Simulation summary

MgCdZn$_{2}$O$_{4}$ [P3m1, no. 156] by DFT (PBEsol) -> formation energy -1.6 eV/atom
SrBaZr$_{2}$O$_{6}$ [Pmm2, no. 25] by SevenNet-l3i5 (machine-learned potential) -> formation energy -3.2 eV/atom
SrAl2HfO6 [P4/mmm] by r2SCAN+rVV10 -> formation energy -3.3 eV/atom
InGa$_{2}$AlSb$_{4}$ [Cm, no. 8] by DFT-LDA (remark: doubtful: it includes the strain energy of another functional's geometry) -> formation energy -0.1 eV/atom